Computed values

CaMgS<sub>2</sub>O<sub>8</sub> (space group R-3, No. 148) by GW (G₀W₀@HSE06) → computed bandgap energy 9.74 eV
Pd<sub>2</sub>PtSn (space group P4/mmm, No. 123), -1.5% biaxial strain in the (001) plane by r2SCAN meta-GGA → computed bandgap energy 0.00 eV